## SiO2, primary Si recoil, α-quartz prototype, PKA CN = 4 (O), N = 180 atoms, T = 0 K, v0 along [-0.06 -0.94 1 0.29], 48° to a PKA→neighbor bond, impact parameter b = 1.2 Å for O 1.1 Å downrange
r2SCAN molecular dynamics results
farthest excursion of the struck atom (after a recoil of 11.9 eV): 0.94 Å
farthest excursion of the struck atom (after a recoil of 17.2 eV): 1.39 Å
farthest excursion of the struck atom (after a recoil of 20.6 eV): 1.87 Å
farthest excursion of the struck atom (after a recoil of 24.8 eV): 3.35 Å
farthest excursion of the struck atom (after a recoil of 29.7 eV): 3.62 Å
farthest excursion of the struck atom (after a recoil of 32.6 eV): 4.10 Å

## non-crystalline In-Zn oxide of metal composition In:Zn = 2:1, In atom (bonded to 6 O; to 5 O without the defect; 2.92 Å from the defect) at interstitial H (charge +1; as a hydroxyl; nearest metals Zn at 2.3 Å, Zn at 2.4 Å, In at 2.7 Å, Zn at 2.9 Å and In at 2.9 Å)
LAK on r2SCAN geometries results
remark: such values missed their lab check, which had only other elements; a learned potential made the glass
quadrupole coupling C_Q of ¹¹⁵In: -167 MHz

## amorphous In-Ga-Zn-O (In:Ga:Zn = 2:3:1), O atom (of a hydroxyl; neighbours Ga at 2.10 Å (which has 6 O), In at 2.29 Å (6 O), Zn at 2.32 Å (5 O); H at 0.989 Å; 0.99 Å from the defect) at interstitial H (charge +1; as a hydroxyl; nearest metals Ga at 2.5 Å, Zn at 2.6 Å, Zn at 2.8 Å, In at 2.9 Å and In at 2.9 Å)
r²SCAN results
remark: not checked against measurements; a learned potential made the glass; without the cell's charged background, about 0.2 eV higher per unit of positive charge; with the core hole its sign may differ
initial-state O 1s binding-energy shift (relative to its element's mean in the defect-free film): 0.50 eV
initial-state O 1s binding-energy shift (relative to the same atom without the defect): 1.23 eV

## amorphous Si3N4 with 4.3 NH2/nm² and 4.3 NH/nm², band of the antisymmetric Si-C stretch of CH3 bonded to Si (mixed with the rock of CH3 bonded to Si; the lower in wavenumber of 2 such; 2 modes per cell) at the reacting site after the step N-H* + SiMe3(NMe2) → N-SiMe3* + HNMe2, 1.2 nm² surface cell
r2SCAN+rVV10 results
remark: one small patch, and a learned potential made the glass; the product may have lower forms
mean length of the stretching bonds: 1.874 Å
Cartesian force constant between the bond's two atoms (along the bond): 14.3 eV/Å²
share of the named motion in the band: 49 %

## non-crystalline In-Ga oxide of metal composition In:Ga = 2:1, O atom (bonded to 3 In and 1 Ga; to 2 In and 1 Ga without the defect; 2.53 Å from the defect) at interstitial H (charge -1; as H on metal; nearest metals Ga at 1.7 Å, In at 1.9 Å, In at 2.9 Å, In at 3.2 Å and Ga at 3.6 Å)
r²SCAN results
remark: such values missed their lab check; a learned potential made the glass; usually not the lowest form at this charge
quadrupole coupling C_Q of ¹⁷O: 3.41 MHz
field-gradient asymmetry η: 0.41

## CH3CH(CH3)NCHCH3* → CH3CH(CH3)NCCH3* + H*, Al/Cu-terminated θ-CuAl2(101)
rev-vdW-DF2 results
remark: this method missed its lab check
activation barrier from the adsorbed reactant: 0.83 eV
energy of the transition state relative to the gas-phase reactant: -0.46 eV

## BaF2 bulk phase (space group Fm-3m), etch reaction BaF2(s) + 2 HCOOH(g) → Ba(HCOO)2(g) + 2 HF(g)
ωB97M-V//r2SCAN+rVV10 results
remark: only r2SCAN+rVV10 has a lab check's verdict
overall reaction energy per atom removed: 3.63 eV

## ordered Hf0.5Zr0.5O2 (space group Pc), interstitial hydrogen adjacent to scandium substituting for hafnium, spin magnetic moments of 0 and 1 μB in charge states 0 and -1, respectively
r²SCAN results
remark: one charge is never the lowest (negative U); one charge would lose its carrier to a band; the host also self-traps holes; such values missed their lab check
emission width at 0 K (hole capture at charge -1): 0.63 eV

## gaseous SbH2(SMe), name: dihydrido(methanethiolato)antimony
binary-encounter-Bethe (BEB) theory on G0W0 levels//ωB97X-D3(BJ) results
remark: this method missed its lab check
peak total electron-impact ionization cross section: 13.2 Å²

## clean Sc2O3(111) surface of the bixbyite phase, reaction Sc(acac)* + Hacac(g) → Sc(acac)2* + H* (on O) at a top Sc atom (originally bonded to 5 O), 1.67 nm² supercell
rev-vdW-DF2//r2SCAN+rVV10 results
remark: not checked against measurements; a state may be metastable
reaction energy of the ligand's uptake: -1.27 eV

## initially pristine α-Al2O3(1-102) after substitution of 2 Cl for each of 4.1 O atoms per nm², 1.22 nm² supercell
HSE06//r2SCAN+rVV10 results
remark: a rebuilt layer, which a real surface needn't reach
shift of the vacuum level from the unmodified surface (against the potential deep in the slab): 1.76 eV

## pristine (111) facet of Rh, ordered monolayer of the thiol C11H22S (R-SH → RS* + ½ H2, R = undec-10-enyl), 1-molecule cell, 4.02 molecules/nm²
r2SCAN+rVV10 on rev-vdW-DF2 geometries results
remark: not checked against measurements
reaction energy per molecule (from the uncoated surface and the gas, negative if favourable): -3.05 eV
work function of the uncoated surface: 5.24 eV

## NbN (space group P-6m2), vacancy-mediated osmium diffusion, N sublattice, paired with V_N, rich limits at the elemental references or the onset of spontaneous vacancy formation, other compounds not considered
RPBE on r2SCAN geometries results
remark: the same calculation in r2SCAN missed its lab check; may not be converged with the cell's size; diffusion in real samples may be far faster
activation energy of diffusion with equilibrium vacancies (Nb-rich): 3.05 eV
activation energy of diffusion with equilibrium vacancies (N-rich): 4.96 eV

## solid Ca(C13H25N2)2 (C13H25N2 has SMILES CC(=CC(C)=NC(C)(C)C)[N-]C(C)(C)C), molecular crystal, P21/c symmetry, primitive-cell Z = 4, hypothetical structure with the Sr analogue as template
PBE0-D4//rev-vdW-DF2 results
remark: the same calculation in rev-vdW-DF2 missed its lab check on differences between like compounds
static sublimation energy (no vibrations): 116.6 kJ/mol
sublimation enthalpy at 298 K (estimated as the static energy minus 2RT): 111.7 kJ/mol
D4 dispersion part of the static sublimation energy: 147.9 kJ/mol

## Mo(C6H6)2/HCOOH process for Mo, Mo(C6H6)2(g) + 12 HCOOH(g) → Mo(s) + 24 CO(g) + 18 H2(g)
optB88-vdW//rev-vdW-DF2 results
remark: this method missed its lab check, putting depositions too far uphill
electronic reaction energy: 26.16 eV
reaction free energy with each gas at 1 bar (200 °C): 1.90 eV
reaction free energy with each gas at 1 bar (300 °C): -2.17 eV
reaction free energy with each gas at 1 bar (400 °C): -6.26 eV

## amorphous In-Ga-Zn oxide (In:Ga:Zn = 1:2:1), Ga atom (bonded to 5 O; 3.92 Å from the defect) at an O vacancy (charge +2; the missing O was bonded to 1 In and 2 Zn; nearest metals Zn at 2.0 Å, In at 2.0 Å, Zn at 2.1 Å, Ga at 3.5 Å and In at 3.7 Å)
LAK on r2SCAN geometries results
remark: such values missed their lab check; a learned potential made the glass; includes a lasting rearrangement of the glass
quadrupole coupling C_Q of ⁷¹Ga: -12.5 MHz